First-principles data

Task: estimate the r²SCAN result for orthorhombic Co3 Pt1 (space group Pmmn).
Answer: net magnetic moment μ 1.51 μ_B/atom

Q: What does r2SCAN+U give for delafossite CuBO₂?
A: The net magnetic moment μ is 0.00 μ_B/atom.

Task: estimate the r²SCAN result for hexagonal Hf1 Se1 (space group P6̄m2).
Answer: net magnetic moment μ 0.00 μ_B/atom

Task: estimate the r²SCAN result for Ti4MoAl (space group Cmmm).
Answer: net magnetic moment μ 0.00 μ_B/atom

Task: estimate the r²SCAN result for hexagonal B5 Be1 Ti3 (space group P6̄2m).
Answer: net magnetic moment μ 0.00 μ_B/atom

Task: estimate the r²SCAN result for tetragonal ordered Mg₀.₂₅Zn₀.₇₅Au (space group P4/mmm).
Answer: net magnetic moment μ 0.00 μ_B/atom

Q: What does r²SCAN give for cubic Cu1 K1 Se4 (space group P2₁3)?
A: The net magnetic moment μ is 0.00 μ_B/atom.

Q: What does r²SCAN give for tetragonal In2 Mo3 Nb6 Pt1 (space group P4₂/mmc)?
A: The net magnetic moment μ is 0.00 μ_B/atom.

Task: estimate the r2SCAN+rVV10 result for monoclinic As2 Se1 Te2 (space group P2₁/c).
Answer: net magnetic moment μ 0.00 μ_B/atom

Task: estimate the HSE result for hexagonal B2 Be1 C1 N4 (space group P6̄).
Answer: net magnetic moment μ 0.00 μ_B/atom

Q: What does r²SCAN give for tetragonal Be2 Co1 Ni1 (space group I4/mmm)?
A: The net magnetic moment μ is 0.00 μ_B/atom.

Task: estimate the r²SCAN result for hexagonal Co7 Fe1 (space group P6̄m2).
Answer: net magnetic moment μ 1.88 μ_B/atom

Task: estimate the r²SCAN result for Ag3CuBe2Si2Se8 (space group P-4).
Answer: net magnetic moment μ 0.00 μ_B/atom

Q: What does r²SCAN give for Zn4PdO5 (space group P42/mmc)?
A: The net magnetic moment μ is 0.00 μ_B/atom.

Q: What does r2SCAN+U give for SrAc2MoO6 (space group P21/c)?
A: The net magnetic moment μ is 0.00 μ_B/atom.

Q: What does r²SCAN give for orthorhombic Cu1 Sr1 Zn2 (space group Cmcm)?
A: The net magnetic moment μ is 0.00 μ_B/atom.

Task: estimate the r2SCAN+rVV10 result for NaCl-type PaC.
Answer: net magnetic moment μ 0.00 μ_B/atom

Task: estimate the optB86b-vdW result for TiNb2WO8 (space group C2/m).
Answer: net magnetic moment μ 0.00 μ_B/atom

Q: What does r²SCAN give for monoclinic Ca1 O4 W1 (space group C2/m)?
A: The net magnetic moment μ is 0.00 μ_B/atom.

Q: What does r2SCAN+rVV10 give for tetragonal ordered Mg₀.₇₅Zn₀.₂₅GeAs₂ (space group P4̄)?
A: The net magnetic moment μ is 0.00 μ_B/atom.

Task: estimate the r²SCAN result for YRu2 (space group Fd-3m) (remark: the magnetic order is undecided).
Answer: net magnetic moment μ 0.11 μ_B/atom

Q: What does r²SCAN give for HfNb2C3 (space group P-3m1)?
A: The net magnetic moment μ is 0.00 μ_B/atom.

Q: What does r²SCAN give for tetragonal ordered K₀.₅Li₀.₅Si (space group I4₁/acd)?
A: The net magnetic moment μ is 0.00 μ_B/atom.

Q: What does r²SCAN give for rhombohedral Ba1 F6 Mn1 (space group R3̄m) (remark: the magnetic order is undecided)?
A: The net magnetic moment μ is 0.00 μ_B/atom.

Q: What does r²SCAN give for cubic In1 Nb6 Si1 (space group F4₁32)?
A: The net magnetic moment μ is 0.00 μ_B/atom.

Task: estimate the r²SCAN result for Sc3Re2GeB2 (space group Fmm2).
Answer: net magnetic moment μ 0.04 μ_B/atom

Q: What does r2SCAN+rVV10 give for orthorhombic Hf2 Pb3 S7 (space group Cmc2₁)?
A: The net magnetic moment μ is 0.00 μ_B/atom.

Q: What does r²SCAN give for orthorhombic ordered Cs₁.₇₅Rb₀.₂₅SnBr₁.₅Cl₄.₅ (space group Cmm2)?
A: The net magnetic moment μ is 0.00 μ_B/atom.

Q: What does rev-vdW-DF2 give for triclinic Ge2 Pt1 Rb6 S8 (space group P1̄)?
A: The net magnetic moment μ is 0.00 μ_B/atom.

Q: What does r²SCAN give for orthorhombic Bi2 Cs4 Hf1 Te2 Zn1 (space group Pccm)?
A: The net magnetic moment μ is 0.00 μ_B/atom.

Q: What does r²SCAN give for Al10Si21As9 (space group P-4m2)?
A: The net magnetic moment μ is 0.00 μ_B/atom.

Task: estimate the HSE06+D3 result for orthorhombic Ag2 Ba1 S2 (space group Pnma).
Answer: net magnetic moment μ 0.00 μ_B/atom